α-cristobalite SiO$_{2}$(101) slab bearing 4.9 single silanols (≡Si-OH) per square nanometer of surface, band of the Si-O stretch of OH bonded to Hf and Si (one mode per cell) at the reacting site before the step O-HfCl3* + NH3 → O-HfCl2(NH2)* + HCl (earlier: HfCl4 binds at O-H and loses Cl as HCl), 1.6 nm² per periodic cell | r2SCAN+rVV10 | mean length of the stretching bonds 1.675 Å | Cartesian force constant between the bond's two atoms (along the bond) 18.7 eV/Å²